Computed values

* Cu$_{3}$Se$_{2}$ (Cm, #8), chlorine substituting for selenium, 1 in 12: GGA-PBE (remark: doubtful) DOS near E$_{F}$ (about ±0.4 eV) 0.511 states/eV per atom
* Pt$_{2}$Pd$_{2}$GeSi (Pmmm, #47), neutral vacant platinum site, 24-atom cell: r2SCAN+rVV10 DOS near E$_{F}$ (about ±0.4 eV) 0.326 states/eV per atom
* delafossite AgNiO$_{2}$ (R-3m, #166), germanium substituting for nickel, 25% Ge: rev-vdW-DF2+U DOS near E$_{F}$ (about ±0.4 eV) 0.319 states/eV per atom, spin polarisation near the Fermi level 78.10 %, total spin magnetic moment of the cell 3.994 μB, maximum site-projected spin moment 1.583 μB
* MgLiNiIn (I-4m2, #119): AM05 DOS near E$_{F}$ (about ±0.4 eV) 0.415 states/eV per atom
* Hf$_{3}$Ge$_{2}$ (P4/mbm, #127), neutral vacant germanium site, 40-atom cell: GGA-PBEsol DOS near E$_{F}$ (about ±0.4 eV) 0.687 states/eV per atom
* ZrTiTe2Se2, sheet: GGA-PBE DOS near E$_{F}$ (about ±0.4 eV) 0.339 states/eV per atom, E$_{mix}$ (reference: ZrTiSe$_{4}$ and ZrTiTe$_{4}$ sheets of the same type) 9.838 meV atom⁻¹
* WVS2Se2 (P3m1), P substituting for S (next to 3 V), 25% P: rev-vdW-DF2 DOS near E$_{F}$ (about ±0.4 eV) 0.361 states/eV per atom, spin polarisation near the Fermi level -8.84 %, total spin magnetic moment of the cell 0.758 μB, maximum site-projected spin moment 0.711 μB
* CoNi$_{3}$Si$_{8}$ (Pm-3m, #221): r2SCAN meta-GGA DOS near E$_{F}$ (about ±0.4 eV) 0.159 states/eV per atom
* CoAuIn$_{2}$ (Cmmm, #65): GGA-PBEsol DOS near E$_{F}$ (about ±0.4 eV) 0.683 states/eV per atom, spin polarisation near the Fermi level -38.66 %
* ScAg$_{2}$Al (Fm-3m, #225), neutral vacant aluminum site, 32-atom cell: GGA-PBEsol DOS near E$_{F}$ (about ±0.4 eV) 0.440 states/eV per atom
* cubic TiC, molybdenum substituting for titanium, 1 in 16: rev-vdW-DF2 DOS near E$_{F}$ (about ±0.4 eV) 0.234 states/eV per atom
* Pt (Fm-3m, #225): DFT-LDA DOS near E$_{F}$ (about ±0.4 eV) 1.542 states/eV per atom